DFT results

Task: estimate the r2SCAN result for PmMg2Ir (space group Cmcm).
Answer: bulk modulus 71 GPa

Q: What does r2SCAN+rVV10 give for the (001) surface of SiBr2Cl2 (space group P21/c)?
A: The surface energy is 0.10 J/m2.

Task: estimate the G0W0 from r2SCAN result for Mg2CdTe3 (space group Cc) (start: r²SCAN).
Answer: least direct gap by G0W0 from r2SCAN 3.23 eV and excess of the least direct gap over the band gap by G0W0 from r2SCAN 0.00 eV

Task: estimate the HSE06, as a correction to r2SCAN+rVV10 result for the Tl3TaSe2S2(010) surface (space group Fmm2).
Answer: ionisation energy by HSE06 5.16 eV and electron affinity by HSE06 at the most stable face 2.77 eV

Q: What does r2SCAN give for the (12-1) surface of Cu8In7VSe8S8 (space group C2) (remark: may be polar)?
A: The surface energy is 0.55 J/m2.

Q: What does r2SCAN give for the CaPdCu(211) surface (space group Imma)?
A: The surface energy is 1.06 J/m2.

Q: What does HSE06+D3 give for perovskite CaTiO3 (space group Pnma)?
A: The net moment is 0.00 μB/atom.

Task: estimate the r2SCAN result for the La3PI3(110) surface (space group I4132) (remark: on the LaI side of (110), next to La).
Answer: energy of H2's fragments side by side in r2SCAN -2.36 eV

Q: What does r2SCAN give for AcNi2 (space group Fd-3m)?
A: The bulk modulus is 99 GPa.

Q: What does RPBE give for the Ni20Sn3B6(110) surface (space group Fm-3m) (nonmagnetic calculation)?
A: The work function is 4.59 eV.

Q: What does r2SCAN give for Li5Ni7O12 (space group C2)?
A: The energy of formation is -1.48 eV/atom.

Q: What does r2SCAN give for the Ti3TaN2(112) surface (space group Cmcm)?
A: The work function is 3.22 eV.